Computed values

## wurtzite-stannite Cu2MgSiSe4
TASK results
theoretical difference between the minimum direct gap and the fundamental gap with the TASK functional: 0.00 eV

## Na2Ti3O7 (No. 11)
TASK results
theoretical difference between the minimum direct gap and the fundamental gap with the TASK functional: 0.00 eV

## pectolite (NaCa2Si3O8(OH))
TASK results
theoretical difference between the minimum direct gap and the fundamental gap with the TASK functional: 0.02 eV

## Li2HfMoO6 (No. 7)
TASK results
theoretical difference between the minimum direct gap and the fundamental gap with the TASK functional: 0.12 eV

## Ga2SiSe (No. 122)
TASK results
theoretical difference between the minimum direct gap and the fundamental gap with the TASK functional: 0.30 eV

## Sc4Hf3O12 (P-1)
TASK results
theoretical difference between the minimum direct gap and the fundamental gap with the TASK functional: 0.07 eV

## SrTiSi2O7 (Cmcm)
TASK results
theoretical difference between the minimum direct gap and the fundamental gap with the TASK functional: 0.05 eV

## NaReO4 (No. 88)
TASK results
theoretical difference between the minimum direct gap and the fundamental gap with the TASK functional: 0.00 eV

## calcite-type InBO3
TASK results
theoretical difference between the minimum direct gap and the fundamental gap with the TASK functional: 0.51 eV

## LaAgF4 (No. 123)
TASK results
theoretical difference between the minimum direct gap and the fundamental gap with the TASK functional: 0.00 eV

## double perovskite Ca2InTaO6
TASK results
theoretical difference between the minimum direct gap and the fundamental gap with the TASK functional: 0.19 eV

## CaGeN2 (No. 122)
TASK results
theoretical difference between the minimum direct gap and the fundamental gap with the TASK functional: 0.00 eV

## wurtzite-stannite Cu2ZnGeS4 (Pmn21)
TASK results
theoretical difference between the minimum direct gap and the fundamental gap with the TASK functional: 0.00 eV

## pabstite (BaSnSi3O9)
TASK results
theoretical difference between the minimum direct gap and the fundamental gap with the TASK functional: 0.21 eV

## CaTi(SO4)3 (No. 161)
TASK results
theoretical difference between the minimum direct gap and the fundamental gap with the TASK functional: 0.00 eV

## Mg3MoN4 (No. 31)
TASK results
theoretical difference between the minimum direct gap and the fundamental gap with the TASK functional: 0.06 eV

## perovskite LaInO3
TASK results
theoretical difference between the minimum direct gap and the fundamental gap with the TASK functional: 0.00 eV

## YSc2N3 (C2/m)
TASK results
theoretical difference between the minimum direct gap and the fundamental gap with the TASK functional: 0.73 eV

## CaGaO(BO3) (No. 37)
TASK results
theoretical difference between the minimum direct gap and the fundamental gap with the TASK functional: 0.08 eV

## BaZrGe3O9 (No. 188)
TASK results
theoretical difference between the minimum direct gap and the fundamental gap with the TASK functional: 0.11 eV

## GaAlO3 (No. 155)
TASK results
theoretical difference between the minimum direct gap and the fundamental gap with the TASK functional: 0.16 eV

## GaSiO3 (No. 88)
TASK results
theoretical difference between the minimum direct gap and the fundamental gap with the TASK functional: 0.02 eV

## HgBeSi2N4 (No. 82)
TASK results
theoretical difference between the minimum direct gap and the fundamental gap with the TASK functional: 0.63 eV

## PrVO4 (I41/amd)
TASK results
remark: 4f levels left out
theoretical difference between the minimum direct gap and the fundamental gap with the TASK functional: 0.00 eV

## ordered Mg0.5Cd0.5SnP2 (No. 82)
TASK results
theoretical difference between the minimum direct gap and the fundamental gap with the TASK functional: 0.00 eV

## Al2GeSe (I-42d)
TASK results
theoretical difference between the minimum direct gap and the fundamental gap with the TASK functional: 0.22 eV

## ZnGaPS (R3m)
TASK results
theoretical difference between the minimum direct gap and the fundamental gap with the TASK functional: 0.43 eV

## La2Zn2O5 (No. 62)
TASK results
theoretical difference between the minimum direct gap and the fundamental gap with the TASK functional: 0.00 eV

## Zn3InGaO6 (R3m)
TASK results
theoretical difference between the minimum direct gap and the fundamental gap with the TASK functional: 0.00 eV

## cation-ordered wurtzite Zn3WN4
TASK results
theoretical difference between the minimum direct gap and the fundamental gap with the TASK functional: 0.21 eV

## Ti4SnO10 (P-421m)
TASK results
theoretical difference between the minimum direct gap and the fundamental gap with the TASK functional: 0.02 eV

## SrTiSi3O9 (P-6c2)
TASK results
theoretical difference between the minimum direct gap and the fundamental gap with the TASK functional: 0.03 eV